DFT results

We ran DFT (PBEsol) on rutile-phase TiO2 (C2 phase, (111) thin film with +2% in-plane biaxial strain, axes as in undistorted rutile, a ≤ b) (remark: the same calculation in r2SCAN+rVV10 missed its lab check; functionals give different space groups; r2SCAN+rVV10 missed a lab check of how strain shifts anatase's soft mode; undoped rutile TiO2 comes out much too soft) and found that its soft phonon frequency for polarization along a is 77 cm⁻¹, its soft-mode frequency along the b axis is 77 cm⁻¹, its soft-mode wavenumber along c is 64 cm⁻¹, its soft-mode fraction of the ionic dielectric constant along a is 0.35, its fractional soft-mode contribution to ε_ion along b is 0.35 and its soft-mode fraction of the ionic dielectric tensor component ε_ion,cc is 0.14.
We ran r2SCAN+rVV10//rev-vdW-DF2 on the reaction Mo(C2H4)Cl4* → MoCl4* + C2H4* on Mo(110) (remark: the same calculation in rev-vdW-DF2 missed its lab check; no saddle was found on the path) and found that its activation energy along the proposed path, from the adsorbed reactant is 0.86 eV.
When the reaction Ru(CH2CHCHCH2)(PhEt)* → Ru(CH2CHCHCH2)* + PhEt* on Ru(10-11) (PhEt: ethylbenzene) is calculated with rev-vdW-DF2 (remark: this method missed its lab check; the barrier may be too low, as DFT didn't follow the whole path; the barrier may be far too high, as the path may not begin at the reactant's lowest pose), the activation energy (Ea) relative to the adsorbed reactant state is 0.45 eV and the apparent activation energy relative to the gas-phase reactant is -4.59 eV.
When bond cleavage in Ta(NH2)F4* yielding Ta(NH)F4* + H* on ε-TaN(10-11) terminated by N atoms is calculated with harmonic transition-state theory on optB88-vdW//rev-vdW-DF2 (remark: the same calculation in rev-vdW-DF2 missed its lab check on barriers), the log₁₀ of the forward rate constant kf (s⁻¹) at 200 °C is -1.2, the log₁₀ of the forward rate constant kf (s⁻¹) at 300 °C is 1.3, the log₁₀ of the forward rate constant kf (s⁻¹) at 400 °C is 3.0 and the log10(k_rev/s⁻¹) at 300 °C, per site at unit coverages is -7.4.
We ran hybrid DFT (HSE06) on the Ge_{Si}-C_{i} complex in diamond cubic Si (charge -1, spin 1/2, about Cs symmetry, nucleus: Si with 4 Si at 2.36 to 2.43 Å, 5.72 Å from the atom with the most spin) (remark: the isotropic part lacks core polarization) and found that its A_iso(²⁹Si) is -71.9 MHz and its ²⁹Si dipolar hyperfine coupling T (A∥ = a_iso + 2T) is -3.73 MHz.
When tetragonal (P4mm) PbTiO3(001) sandwiched between short-circuited Pd(001) electrodes (16 cation planes thick, ending in TiO2 below and PbO above, fcc Pd strained to fit the film, abrupt single-domain model) is calculated with LDA on r2SCAN+rVV10 geometries (remark: not checked against measurements; carriers spilled into the film in r2SCAN+rVV10, so barriers and fields reflect a pinned band edge, not the interface), the change in mean electron barrier of both interfaces on polarization reversal (Pup − P_down) is 0.16 eV.
When H trapped at a vacancy of Ti in TiN (Fm-3m) is calculated with r2SCAN+rVV10 on rescaled r2SCAN geometries (remark: not checked against measurements), the log10 of the vacancy-to-host-atom ratio at which half of the hydrogen is trapped at 100 °C is -25.4, the log10 of the vacancy-to-host-atom ratio at which half of the hydrogen is trapped at 400 °C is -14.5 and the log10 of the vacancy-to-host-atom ratio at which half of the hydrogen is trapped at 800 °C is -9.4.
We ran hybrid DFT (HSE06) on Sn_In-H complex near the a-HfO2/a-In2O3 interface (z = 0.3 Å into amorphous In2O3, with z = 0 at interface 1) (remark: one site in one model; its depth differs with its charge) and found that its total spin moment in charge state +2 is 0.00 Bohr magnetons.
We ran rev-vdW-DF2 on the band of the Si-F stretch of F bonded to Si (the lower in wavenumber of 2 such; 4 modes per cell) on amorphous Si3N4 with 4.3 F and 4.3 NH per nm² (supercell cross-section 1.2 nm²) (remark: not checked against measurements; one small patch, and a learned potential made the glass; less sure, as it couples to atoms that were held) and found that its out-of-plane IR intensity per cell is 75 km/mol.
We ran optB86b-vdW on parallel-stacked bilayer H-MoTe2 sliding from AbA BcB to AbA CaC (in-plane lattice strained +2% along both axes, site letters run upward, cations lowercase and anions uppercase) (remark: the same calculation in r2SCAN+rVV10 missed its lab check; sensitive to the choice of valence shells) and found that its shear soliton width (Frenkel-Kontorova model) is 2.98 nm.
We ran spin-polarized r2SCAN+rVV10 on geometries relaxed without spin on a wurtzite-phase Al0.67Sc0.33N (0001) layer between two grounded Ti-terminated TiN (111) contacts (8 cation planes thick, ordered alloy with zigzag chains of the rarer cation, rock-salt TiN strained to fit the film, single domain, with 1/3 N added for each outermost cation at its top interface) (remark: not checked against measurements; the electrode is strained by up to 5.6%; an interface reacted) and found that its ΔE (Pup state minus P_down state) is -0.69 J m⁻².
When tetragonal P42/nmc ZrO2 with Sr substituting 3.12% of the cation sites and charge-compensating vacancies on 1.56% of the O sites (+1% biaxial strain relative to the polar phase's (111) plane, lowest-energy orientation for this phase, one Zr31SrO63 SQS cell) is calculated with r2SCAN+rVV10 (remark: not checked against measurements), the average high-frequency dielectric constant ε∞ is 5.01.
We ran PBEsol on HSE06 geometries on a C dangling bond (backed by three Si) (charge -1; 1.2 Å into the 4H-SiC from the interface; nearest its centre are C at 0.0 Å, Si at 1.8 Å and Si at 1.8 Å) in a stack of SiO2-covered 4H-SiC(1-100) (remark: atoms' shifts narrowly missed their lab check; one small model of the interface) and found that its defect-induced C 1s BE shift in the initial-state approximation (one atom, 0.0 Å from the defect center) is -1.75 eV, its average initial-state Si 2p BE shift due to the defect for 3 atoms 1.8 Å from its center is -0.87 eV, its average initial-state C 1s BE shift due to the defect for 4 atoms 3.0 Å from its center is -0.59 eV, its average initial-state C 1s BE shift due to the defect for 5 atoms 3.1 Å from its center is -0.55 eV, its defect-induced Si 2p BE shift in the initial-state approximation (one atom, 3.2 Å from the defect center) is -0.48 eV and its defect-induced O 1s BE shift in the initial-state approximation (one atom, 3.3 Å from the defect center) is -0.65 eV.
We ran r2SCAN+rVV10//rev-vdW-DF2 on MoO(OH)(ads) → MoO(ads) + OH(ads) on hexagonal MoSi2(10-11) (Si termination) (remark: this method puts whole depositions too far uphill) and found that its reaction energy at infinite separation of the adsorbed species is 0.24 eV.
When an O atom (bonded to 1 Ga and 2 Zn at 1.88 to 1.99 Å) in amorphous ternary oxide containing gallium and zinc in a mole ratio of 1 to 2 (quenched sample no. 2, free of defects) is calculated with HSE06 on r2SCAN geometries (remark: such values missed their lab check; a learned potential made the glass), the oxygen-17 quadrupolar coupling C_Q is 5.16 MHz.
When the 96 O atoms in amorphous InGaZnO4 of low density (4.75 g/cm³) (defect-free, quenched sample 5) is calculated with r2SCAN with semicore states (remark: such values missed their lab check; a learned potential made the glass), the mean absolute ¹⁷O NQCC (C_Q) over all O nuclei is 3.96 MHz, the ¹⁷O QCC C_Q (mean magnitude over the 66 oxygen atoms coordinated to 3 metal centers) is 4.65 MHz and the ¹⁷O QCC C_Q (mean magnitude over the 30 oxygen atoms coordinated to 4 metal centers) is 2.43 MHz.